[HSE06] CaCoNi₂Ga₄ (112̄0) (R3̄m, no. 166), film 4.0 angstroms in thickness: D(E) averaged from about 0.2 eV below to about 0.2 eV above E_F = 0.488 states/eV per atom
[r2SCAN] LaYSc2O6 (Pmn21), neutral O vacancy (site 4 of 4), 40-atom cell, from the pure elements: ΔE_f = 7.0 eV